First-principles data

ordered Mg0.5Hg0.5Se (P3m1), -2.25% strain applied along the [1-100] axis by HSE06@PBE -> computed electronic band gap 1.1 eV
zinc oxide (ZnO) (F-43m), -4.5% (110) biaxial strain by GGA-PBEsol -> computed electronic band gap 0.6 eV; vs observed: unstrained ZnO (zinc blende, F-43m): band gap = 3.27 eV
PdCo3 intermetallic (R-3m) by rSCAN -> computed electronic band gap 0.0 eV
Mg4SSeTe2 (P-42m) by GW (G0W0 from PBE) -> computed electronic band gap 3.0 eV
CCrTe (Pmn2_1), -2% (010) biaxial strain by GGA-PBE -> computed electronic band gap 0.0 eV
tungsten diselenide (WSe2), two-dimensional (2D) nanosheet, biaxially strained in plane by +1% by HSE06 -> computed electronic band gap 2.0 eV
titanium tantalum carbide TiTaC2 (R-3m), with the lattice vectors of HfTaC2 by WC -> computed electronic band gap 0.0 eV
MoSTe3W (P3m1) by r²SCAN -> computed electronic band gap 0.2 eV